Within ωB97X-D3(BJ), the product complex of the gas-phase ligand exchange Ir(acac)(cod) + AlCl3 → Ir(cod)Cl + Al(acac)Cl2 (singlet; acac: acetylacetonate, cod: 1,5-cyclooctadiene) is found to have an Ir–O distance (bond broken in the reaction) of 3.42 Å, a Mayer bond order of the Ir–O bond broken in the reaction of 0.00, an Al–Cl distance (bond broken in the reaction) of 2.38 Å, a Mayer bond order of the Al–Cl bond broken in the reaction of 0.59, a r(Ir–Cl) for the bond made in the reaction of 2.36 Å and a Mayer bond order of the Ir–Cl bond formed in the reaction of 0.54.